First-principles data

## AuCu (space group I41/amd)
BLYP results
density of states within about 0.2 eV of the Fermi level: 0.287 states/eV per atom
mean Fermi velocity: 11.48 10⁵ m/s

## NiCu<sub>2</sub>In<sub>4</sub> (space group R-3m), at the lattice parameters of NiAu<sub>2</sub>In<sub>4</sub>
PBEsol results
density of states within about 0.2 eV of the Fermi level: 0.461 states/eV per atom

## BaAuAl<sub>6</sub> (space group P4/mmm)
r2SCAN results
density of states within about 0.2 eV of the Fermi level: 0.245 states/eV per atom

## PbSi2CGe2 (space group Imm2), on the lattice of SnSi2CGe2
PBEsol results
density of states within about 0.2 eV of the Fermi level: 0.288 states/eV per atom

## CoCu5 (space group P4/mmm)
PBEsol results
density of states within about 0.2 eV of the Fermi level: 0.616 states/eV per atom
spin polarisation near the Fermi level: -50.03 %
shear modulus (Hill average): 64.23 GPa
Young's modulus (Hill average): 172.0 GPa
elastic constant C11: 296.4 GPa
elastic constant C12: 90.61 GPa

## CaLaIr (space group P3m1)
TPSS results
density of states within about 0.2 eV of the Fermi level: 0.454 states/eV per atom
mean Fermi velocity: 3.057 10⁵ m/s

## Ag<sub>2</sub>Zn (space group Fmmm)
optB86b-vdW results
density of states within about 0.2 eV of the Fermi level: 0.270 states/eV per atom
mean Fermi velocity: 11.50 10⁵ m/s

## Ta2PtPd (space group Cmmm)
LAK results
density of states within about 0.2 eV of the Fermi level: 0.612 states/eV per atom
mean Fermi velocity: 5.515 10⁵ m/s

## ordered Sn<sub>0.3</sub>Si<sub>0.7</sub> (space group I-4m2), under 1.5 GPa
MS0 results
density of states within about 0.2 eV of the Fermi level: 0.089 states/eV per atom

## ZrPdAl (space group P6<sub>3</sub>/mmc), at the lattice parameters of ZrNiAl
SCAN+rVV10 results
density of states within about 0.2 eV of the Fermi level: 0.390 states/eV per atom

## ordered Mg<sub>0.5</sub>Cd<sub>0.5</sub> (space group P4/mmm)
HSE03+SOC results
remark: doubtful: it relaxed to a cell whose proportions differ from the given one's by over 8%
density of states within about 0.2 eV of the Fermi level: 0.319 states/eV per atom
mean Fermi velocity: 12.94 10⁵ m/s

## ordered Pt<sub>4</sub>Sn<sub>0.5</sub>Ge<sub>0.5</sub> (space group C2/m)
HSE03 results
density of states within about 0.2 eV of the Fermi level: 0.393 states/eV per atom